We ran HISS on a regular Si-Si bond near the SiO2/Si0.5Ge0.5(001) interface with Si0.5Ge0.5 strained to Si (1.6 Å deep in Si0.5Ge0.5, measured from interface 1) (remark: one site in one model; one charge is only metastable; the same calculation in HSE06 missed its lab check) and found that its (+1/0) charge transition level above the VBM of Si0.5Ge0.5 is -1.30 eV.